According to r2SCAN meta-GGA, GaAu₅La₆ (Immm, orthorhombic) has a d_NN(La–Au) of 3.17 Å and a d_NN(La–Ga) of 3.28 Å.
At the r2SCAN meta-GGA level, MnCoGe (Pnma) shows an average Mn Bader charge of 0.75 e, an average Co Bader charge of -0.36 e and an average Ge Bader charge of -0.39 e.
According to r2SCAN meta-GGA, Pb₃Si₂O₇ (R3̄c, rhombohedral) has an electron effective mass m* of 1.60 m_0.
According to r2SCAN meta-GGA, ZnPd₂Zr (Pmmn, orthorhombic) has a d_NN(Pd–Zn) of 2.69 Å and a d_NN(Zr–Pd) of 2.74 Å.
According to r2SCAN meta-GGA, KMoO₆P (Fddd, orthorhombic) has a shear modulus of 20.7 GPa, an elastic modulus (E) of 53.6 GPa, a Poisson ratio of 0.29, a crystal density of 3.26 g/cm³, a bulk modulus (K) of 39.3 GPa and an A^U of 1.4.
At the r²SCAN+rVV10 level, AgBaTeF (P4/nmm, tetragonal) shows a tellurium 5p occupation number per atom of 5.1, an occupied Te 5p band center relative to the valence band maximum of -2.24 eV, a fluorine 2p occupation number per atom of 5.7 and an occupied F 2p band center relative to the valence band maximum of -5.38 eV.
At the r2SCAN meta-GGA level, LuRbP₂O₇ (P2₁/c, monoclinic) shows a shear modulus of 28.0 GPa, an elastic modulus (E) of 67.8 GPa, a Poisson ratio of 0.21, a crystal density of 4.17 g/cm³, a bulk modulus (K) of 37.3 GPa and an A^U of 1.4.
According to r2SCAN meta-GGA, Mo₅V₂ (C2/m, monoclinic) has an unscreened plasma energy of the conduction electrons of 7.05 eV, a smallest principal Drude plasma energy ħω_p of 6.84 eV, an energy of the lowest-lying plasmon of 11.23 eV, a plasmonic quality factor −ε_1/ε_2 at 633 nm of 0.01, a percentage of solar radiation absorbed by an opaque slab of 34 % and a luminous transmittance of a 10 nm thick film of 14 %.